## baddeleyite (ZrO2), C_{O}–C_{O} complex, charge -1, spin 1/2, on the O site with 4 Zr at a mean 2.21 Å and the O site with 3 Zr at a mean 2.09 Å, about C1 symmetry, nucleus: Zr with 6 O at 2.11 to 2.21 Å and 1 C at 2.41 Å, 2.95 Å from the atom with the most spin
PBEsol on HSE06 geometries results
remark: hardly checked against measurements for such a metal; this charge is never the stable one; much of the isotropic part may be the PAW potential's error; the isotropic part is numerically unsure by about 3 MHz; the orbital term is left out, and may be large; the isotropic part lacks core polarization
a_iso(⁹¹Zr): -33.2 MHz